Simulation summary

OZn, In on the Zn site paired with Sn on the Zn site, charge +1, atom: In with 4 O at 2.07 to 2.12 Å, part of the defect
functional: HSE06 ΔSCF on r²SCAN geometries
remark: such values missed their lab check, which had only other elements
core-level In 3d binding-energy shift (relative to In on Zn's site at charge +1): -0.55 eV

gas-phase reaction In(NH2)2(NMe2) → In(NH2)2 + NMe2
functional: a collision-limit estimate on r²SCAN-D4//PBE0-D3(BJ)
remark: not checked against measurements
log10 of an upper bound on the high-pressure rate constant in s⁻¹ (200 °C): -3.3
log10 of an upper bound on the high-pressure rate constant in s⁻¹ (300 °C): 0.7
log10 of an upper bound on the high-pressure rate constant in s⁻¹ (400 °C): 3.4

gaseous InHCl2
functional: PBE0-D3(BJ)
dipole moment: 2.55 D
HOMO energy: -8.94 eV
theoretical HOMO-LUMO gap: 6.95 eV
zero-point energy: 21.4 kJ/mol
standard entropy at 298 K: 312 J/(mol K)
harmonic wavenumber of the strongest infrared band: 360 cm-1

β-Si3N4(0001) surface terminated with 6.0 OH nm⁻² and 6.0 NH nm⁻², bis(ethylcyclopentadienyl)ruthenium adsorbed on a full inhibitor layer of bis(dimethylamino)dimethylsilane (bound by SiMe2(NMe2)2 + H* → SiC4H12N* + C2H7N; 2.0 per nm²), less one molecule per cell,, 1.50 nm² supercell, gas pressure 10 Pa
functional: transition-state theory on optB88-vdW//r²SCAN+rVV10
remark: not checked against measurements; the slab has a lower form; with estimated vibrations
log10 of the equilibrium fractional coverage by the intact molecule, ignoring reactions (250 °C): -1.5

B3BrLa2 (P-6m2, no. 187), r2SCAN-relaxed structure
functional: r²SCAN+SOC + Boltzmann transport with a constant relaxation time
remark: the same calculation in r2SCAN missed its lab check on Hall coefficients for a constant mean free path; the mean Hall coefficient's sign depends on the scattering that is assumed
ordinary weak-field Hall coefficient at 295 K (negative if electron-like) (field along a): 2.75 ×10⁻¹⁰ m³/C
ordinary weak-field Hall coefficient at 295 K (negative if electron-like) (field along c): 29.4 ×10⁻¹⁰ m³/C
ordinary weak-field Hall coefficient at 295 K (negative if electron-like) (averaged over directions): 11.6 ×10⁻¹⁰ m³/C

cation-codoped polar orthorhombic HfO2 containing Ca (6.25% of cation sites) and Mo (6.25% of cation sites), cell relaxed to zero stress, single Hf28Ca2Mo2O64 SQS, all units switched together via the tetragonal structure
functional: HSE06 on r²SCAN+rVV10 geometries
theoretical band gap (at the transition state): 3.4 eV

amorphous ZrO2, one Ar atom, at one cell's bottleneck, in a ring of 5 Zr and 5 O atoms, centred 1.75 Å from the nearest atom of the undisturbed glass, closest contact Ar to O 2.45 Å
functional: transition-state theory on r²SCAN+rVV10
remark: not checked against measurements; a learned potential made the glass; bonds of the glass change; a lower path may be missing; uncertain by an order of magnitude or more; a real film may be far more permeable
log10 of the permeability in mol/(m s Pa) (that cell's, dilute gas, 25 °C): -104.1
log10 of the permeability in mol/(m s Pa) (that cell's, dilute gas, 200 °C): -71.0
log10 of the permeability in mol/(m s Pa) (that cell's, dilute gas, 400 °C): -54.2

the Nb adatom on Si-terminated C40 NbSi2(10-10), top atoms shifted to the lowest form found in the cut's own cell
functional: RPBE
remark: not checked against measurements; its lowest form is Nb on Si's site plus Si adatom
effective formation energy (against the bulk, stoichiometric crystal at 300 °C): 1.34 eV

gas-phase dissociative ionization e⁻ + Ga(NEtMe)2 → Ga(NEtMe) + NEtMe⁺ (rearranged) + 2 e⁻
functional: r²SCAN-D4//ωB97X-D3(BJ)
remark: not checked against measurements
thermochemical threshold energy at 0 K: 6.38 eV

CpH adsorbed on Al/Ni-terminated NiAl(110) precovered with 6.4 Al(CH3) per nm², surface cell area 0.94 nm²
functional: RPBE//rev-vdW-DF2
remark: the same calculation in rev-vdW-DF2 missed its lab check on clean surfaces
adsorption energy (negative if bound): 0.12 eV

pristine (001) facet of m-HfO2, surface Hf atom (bonded to 5 O, and to O of the adsorbate; 0.9 Å below the adsorbate-free surface's top heavy atom) beside reacted acetic acid (split into C2H3O (on Hf and O) and OH (on Hf)), at a coverage of 0.95/nm²
functional: HSE06 ΔSCF on r²SCAN+rVV10 geometries
remark: its lab check passed, but had no case like this; the surface is metastable, as it has a lower form; other products may be lower; less sure for a transition metal in a compound
core-level Hf 4f7/2 binding-energy shift (relative to the substrate's own line): -0.11 eV

Mo (Im-3m, no. 229), impurity-diffusion jump of one zirconium atom into a neighboring molybdenum vacancy, hop length 2.73 Å, hop vector (0.5, 0.5, 0.5) in units of the lattice vectors a, b, c
functional: RPBE + a wind-force scattering model
remark: the same calculation in r2SCAN missed its lab check; its sign is often wrong in transition metals
electron-wind coefficient K, the wind's effective charge times the resistivity (negative if pushed along the electron flow) (current along the jump): 75 μΩ cm